Simulation summary

According to PBE0-D3(BJ)//ωB97X-D3(BJ), the electron-attachment-induced cleavage of vapor-phase ReO2 into neutral ReO and the atomic oxygen anion (remark: not checked against measurements; a ground state's spin is unsure; lacks the spin-orbit correction) has a thermodynamic threshold energy at 0 K of 5.50 eV.